Computed values

At the DFT-r2SCAN level, an Au atom occupying a Rh lattice site (Au_Rh) (site 2 of 2) in tetragonal Al1 Rh6 V1 (P4/mmm) (1 in 24) shows a lattice constant a of 5.369 angstrom, a unit-cell edge length c of 3.785 angstrom, an average distance from the dopant site to its 12 nearest neighbors of 2.727 angstrom and a relative change in volume per atom of 0.800 %.
At the r²SCAN+D3(BJ) level, the (001) surface of Ca2PN3 (Cmce) (11.2 Å film) shows an E_surf of 1.5 J/m².
At the BEEF-vdW level, I substituting for Se in CsCo2Se2 (I4/mmm) (1 in 10) shows a density of states N(E) averaged over approximately E_F ± 0.4 eV of 0.823 states/eV per atom, a spin polarization P close to the Fermi level of 14.74 %, a total magnetic moment per cell of 10.34 Bohr magnetons and a largest single-site spin moment (m_max) of 1.162 Bohr magnetons.
According to DFT-r2SCAN, a Mo atom occupying a Bi lattice site (MoBi) (site 2 of 2) in beta-bismuth orthotantalate (1 in 4) (remark: doubtful: it includes the strain energy of another functional's geometry) has a substitution energy E_sub of 0.3 eV.